Computed values

Y5SrTe6 (C2/m) | r²SCAN+rVV10 | lightness (L*): 46 | a* (CIELAB colour): 23 | CIELAB b* (+ yellow, − blue): 9 | metric chroma C*_ab: 25
Sn2In2Sr (P-3m1) | DFT (r2SCAN) | lightness (L*): 81 | a* (CIELAB colour): -3 | CIELAB b* (+ yellow, − blue): -3 | metric chroma C*_ab: 4
AgCd2GaSe2S2 (Pm) | r²SCAN+rVV10 | lightness (L*): 55 | a* (CIELAB colour): 0.00 | CIELAB b* (+ yellow, − blue): -2 | metric chroma C*_ab: 2
Y4SeS3 (P63/mmc) | DFT (r2SCAN) | lightness (L*): 89 | a* (CIELAB colour): -7 | CIELAB b* (+ yellow, − blue): 29 | metric chroma C*_ab: 30
CdAgSb (F-43m) | r²SCAN+rVV10 | lightness (L*): 84 | a* (CIELAB colour): -11 | CIELAB b* (+ yellow, − blue): -2 | metric chroma C*_ab: 11
HfNb3C4 (Pm-3m) | DFT (r2SCAN) | lightness (L*): 67 | a* (CIELAB colour): 6 | CIELAB b* (+ yellow, − blue): 2 | metric chroma C*_ab: 6
Zr3SrN4 (R-3m) | DFT (r2SCAN) | lightness (L*): 66 | a* (CIELAB colour): 32 | CIELAB b* (+ yellow, − blue): 39 | metric chroma C*_ab: 51
La4PNSe2 (P2/m) | r²SCAN+rVV10 | lightness (L*): 50 | a* (CIELAB colour): -10 | CIELAB b* (+ yellow, − blue): -13 | metric chroma C*_ab: 16
AlIn2Au4Ca (R-3m) | DFT (r2SCAN) | lightness (L*): 88 | a* (CIELAB colour): 1 | CIELAB b* (+ yellow, − blue): -1 | metric chroma C*_ab: 2
IrRh3La2Ge4 (P-4m2) | DFT (r2SCAN) | lightness (L*): 72 | a* (CIELAB colour): 5 | CIELAB b* (+ yellow, − blue): -2 | metric chroma C*_ab: 5
SnAu6Cu (C2/m) | DFT (r2SCAN) | lightness (L*): 87 | a* (CIELAB colour): 1 | CIELAB b* (+ yellow, − blue): 13 | metric chroma C*_ab: 13
Hf4Ti3Nb (Pmm2) | DFT (r2SCAN) | lightness (L*): 82 | a* (CIELAB colour): 0.00 | CIELAB b* (+ yellow, − blue): 3 | metric chroma C*_ab: 3
In2AgBa3 (Cmmm) | DFT (r2SCAN) | lightness (L*): 79 | a* (CIELAB colour): -1 | CIELAB b* (+ yellow, − blue): 1 | metric chroma C*_ab: 1
CaZrZn2 (P4/mmm) | DFT (r2SCAN) | lightness (L*): 78 | a* (CIELAB colour): 0.00 | CIELAB b* (+ yellow, − blue): 3 | metric chroma C*_ab: 3
Y8CSe4S3 (R-3m) | DFT (r2SCAN) | lightness (L*): 65 | a* (CIELAB colour): 19 | CIELAB b* (+ yellow, − blue): 22 | metric chroma C*_ab: 29
Nb5TiSb2 (P-4m2) | DFT (r2SCAN) | lightness (L*): 80 | a* (CIELAB colour): -1 | CIELAB b* (+ yellow, − blue): 2 | metric chroma C*_ab: 2